{"compound": "single Ta atom on free-standing ML 1H-WSe2 with an in-plane Se divacancy, both vacancies in the top face at adjacent sites", "method": "rev-vdW-DF2 on r2SCAN+rVV10 geometries", "remark": "not checked against measurements; from below, a trap on the path costs more to leave; assumes that the spin changes freely", "ΔE‡ for downward passage through the sheet, relative to the landing site on the upper face [eV]": 4.77}
{"compound": "single Ir atom on freestanding pristine monolayer 1T-TiS2", "method": "HSE06+rVV10 on r2SCAN+rVV10 geometries", "remark": "not checked against measurements", "ΔE‡ for passage through the sheet, relative to the landing site [eV]": 1.26, "ΔE‡ for passage through the sheet from the most stable site [eV]": 1.41}
{"compound": "isolated Al atom on defective free-standing ML 1T-PtS2 (one V_S, upper S sublayer)", "method": "rev-vdW-DF2 on r2SCAN+rVV10 geometries", "remark": "not checked against measurements; may not be converged; assumes that the spin changes freely", "ΔE‡ for downward passage through the sheet, relative to the landing site on the upper face [eV]": 2.23, "bottom-to-top penetration barrier (Eb) from the as-landed adsorbed state [eV]": 0.73}
{"compound": "isolated Rh atom on defective free-standing ML 1T-ZrS2 (one V_S, upper S sublayer)", "method": "RPBE on r2SCAN+rVV10 geometries", "remark": "not checked against measurements", "ΔE‡ for downward passage through the sheet, relative to the landing site on the upper face [eV]": 1.21, "bottom-to-top penetration barrier (Eb) from the as-landed adsorbed state [eV]": 1.92}
{"compound": "single Ti atom on freestanding graphene containing a 21.8° tilt grain boundary composed of 5-7 rings", "method": "rev-vdW-DF2 on r2SCAN+rVV10 geometries", "remark": "not checked against measurements; assumes that the spin changes freely", "ΔE‡ for passage through the sheet, relative to the landing site [eV]": 4.12}
{"compound": "one Rh atom on free-standing pristine monolayer 1H-MoS2, at 2% biaxial tension", "method": "HSE06+rVV10 on r2SCAN+rVV10 geometries", "remark": "not checked against measurements", "ΔE‡ for passage through the sheet, relative to the landing site [eV]": 2.68}
{"compound": "single Hf atom on freestanding pristine monolayer 1T-HfS2", "method": "HSE06+rVV10 on r2SCAN+rVV10 geometries", "remark": "not checked against measurements", "ΔE‡ for passage through the sheet, relative to the landing site [eV]": 2.65}
{"compound": "single Ru atom on freestanding 1H-MoSe2 monolayer with an Se divacancy formed by removing the top and bottom Se atoms of one column", "method": "RPBE on r2SCAN+rVV10 geometries", "remark": "not checked against measurements; leaving the opening costs more", "ΔE‡ for passage through the sheet, relative to the landing site [eV]": 1.47}
{"compound": "one V atom on defect-free freestanding single-layer GaS", "method": "rev-vdW-DF2 on r2SCAN+rVV10 geometries", "remark": "not checked against measurements; a trap on the path costs more to leave; assumes that the spin changes freely", "ΔE‡ for passage through the sheet, relative to the landing site [eV]": 0.85}
{"compound": "single nickel adatom on an unsupported perfect monolayer of h-BN", "method": "r2SCAN+rVV10", "remark": "not checked against measurements", "ΔE‡ for passage through the sheet, relative to the landing site [eV]": 5.18}
{"compound": "single Cs atom on free-standing ML 1H-WS2 with a pair of nearest-neighbour vacant S columns", "method": "rev-vdW-DF2 on r2SCAN+rVV10 geometries", "remark": "not checked against measurements", "ΔE‡ for passage through the sheet, relative to the landing site [eV]": 7.14}
{"compound": "one Al adatom on free-standing monolayer 1H-MoS2 with a 21.8° pentagon-heptagon tilt boundary containing Mo-Mo bonds", "method": "r2SCAN+rVV10", "remark": "not checked against measurements; the top is a crossing of two electronic states; a trap on the path costs more to leave; assumes that the spin changes freely; leaving the opening costs more", "ΔE‡ for passage through the sheet, relative to the landing site [eV]": 0.01}